Simulation summary

According to PET-OMAD-S (machine-learned potential), WMo3 in Pmma has an E_form of 0.00 eV/atom.
According to PBE, MnAgBr2 in R3m (remark: doubtful: it includes the strain energy of another functional's geometry) has an E_form of -0.14 eV/atom.
At the LDA level, tetragonal KLaSn₂O₆ in P4/mmm, #123 shows an E_form of -2.52 eV/atom.
At the optB88-vdW level, rhombohedral ordered Sc₀.₈Al₀.₂N in R-3m, #166 (remark: doubtful: it includes the strain energy of another functional's geometry) shows an E_form of -2.23 eV/atom.
At the optB88-vdW level, cubic Ni₂InSn in Fm-3m, #225 shows an E_form of 0.05 eV/atom.
At the PBE level, tetragonal Pb₂SnTi₃O₉ in P4/mmm, #123 shows an E_form of -2.27 eV/atom.
At the PBEsol level, tetragonal AlPO₄ in I-42m, #121 (remark: doubtful: it includes the strain energy of another functional's geometry) shows an E_form of -2.40 eV/atom. Experimentally, AlPO4 (phase not stated) has a formation enthalpy of -1733.8 kJ/mol, or -2.9949 eV/atom (single crystal, 298 K).
According to PET-MAD-S 1.6 (machine-learned potential), trigonal LiCuIBr in P3m1, #156 has an E_form of -1.05 eV/atom.
At the PBE level, monoclinic Hg₆SSe₅ in Cm, #8 (remark: doubtful) shows an E_form of -0.23 eV/atom.
At the r2SCAN+rVV10 level, tetragonal Nb₅Se₄ in I4/m, #87 (remark: doubtful: it includes the strain energy of another functional's geometry) shows an E_form of -0.79 eV/atom.
At the r²SCAN level, monoclinic In₂NAs in Cm, #8 shows an E_form of -0.07 eV/atom.
According to PET-OMat-S (machine-learned potential), MnFeCoNi9 in Amm2 has an E_form of -0.06 eV/atom.
According to SevenNet-0 (machine-learned potential), cubic perovskite KSnI₃ has an E_form of -0.99 eV/atom.
At the PBE level, monoclinic YSc₂N₃ in P2₁/m, #11 shows an E_form of -1.81 eV/atom.
According to PBE, orthorhombic Hf₂GeSiO₈ in Imm2, #44 has an E_form of -2.71 eV/atom.
At the PBE level, Suzuki phase Li₆MgF₈ shows an E_form of -3.11 eV/atom.
According to MACE-MPA-0 (machine-learned potential), orthorhombic NaMgHBr₂ in Pmmm, #47 has an E_form of -1.16 eV/atom.
At the PBE level, a sheet of BiSb3S6 shows an E_form of -0.25 eV/atom.
At the PBEsol+D3(BJ) level, Na2ClBr in R-3m shows an E_form of -1.89 eV/atom.
At the SevenNet-0 (machine-learned potential) level, trigonal TiO₂ in P3₁21, #152 shows an E_form of -3.05 eV/atom. Experiment gives TiO2 (phase not stated) a formation enthalpy of -944.7 kJ/mol (from enthalpy of combustion of the metal).
According to PBE, orthorhombic ordered Mg₀.₇₅Zn₀.₂₅F₂ in Pmmm, #47 has an E_form of -3.21 eV/atom.
At the LDA level, monoclinic ZrTa₂IrCo₈ in Cm, #8 (remark: doubtful: it includes the strain energy of another functional's geometry) shows an E_form of -0.31 eV/atom.
At the PBE level, willemite-II Si₃N₄ shows an E_form of -1.08 eV/atom. In experiments on Si3N4 (phase not stated), the formation enthalpy is -787.8 kJ/mol (298.15 K).
According to optB86b-vdW, HfZr3Si2Ge2 in Pm has an E_form of -0.85 eV/atom.